Calculated properties

amorphous-phase InGaZnO4, Ga atom (bonded to 4 O; 3.78 Å from the defect) at interstitial H (charge -1; as a hydroxyl; nearest metals In at 2.4 Å, Zn at 2.5 Å, Ga at 2.6 Å, Zn at 2.9 Å and In at 3.0 Å) by DFT (r2SCAN) (remark: such values missed their lab check; a learned potential made the glass; the structure isn't a minimum in HSE06; it may ionize in a larger cell; metals trap two of the electrons, and in HSE06 such forms are almost never as stable as charge +1) -> ⁷¹Ga quadrupole coupling C_Q (eQV_zz/h) 7.4 MHz, asymmetry parameter η of the electric field gradient tensor 0.63